We ran HSE06-D3(BJ)//r2SCAN+rVV10 on the reaction O-H* + SiMe(NMe2)3 → O-SiMe(NMe2)2* + HNMe2 (first ligand exchange) on SiO2(101) (α-cristobalite, 4.9 single silanols/nm²) (calculated in a cell of 1.63 square nanometers) and found that its calculated thin-slab Eg including surface states prior to reaction is 7.75 eV, its E_HOMO (slab, vs. vacuum, before reaction) is -9.20 eV, its lowest unoccupied eigenvalue of the slab prior to the step (E_vac = 0) is -1.44 eV, its calculated energy gap of the reacted thin slab including surface states once any gaseous product has left is 4.80 eV, its position of the slab's highest filled level on the vacuum scale following the reaction and release of any volatile product is -5.95 eV and its vacuum-aligned lowest empty level of the slab after reaction and purge of any gaseous product is -1.14 eV.
We ran PBEsol ΔSCF on r2SCAN+rVV10 geometries on an N atom (bonded to 2 C and Hf, and to Hf of the surface) of intact adsorbed Hf(NMe2)4 on hydroxyl-terminated monoclinic HfO2 (-111) (terminal OH: 2.3 nm⁻², bridging OH: 2.3 nm⁻², H2O: 2.3 nm⁻²) (adsorption density 0.76 nm⁻²) (remark: its lab check passed, but had no case like this; at best metastable, as a reacted form is lower; a bond of the surface opens) and found that its binding energy Eb of the nitrogen 1s level with respect to the vacuum level of the surface without adsorbates (calibrated to one measured line) is 403.07 eV.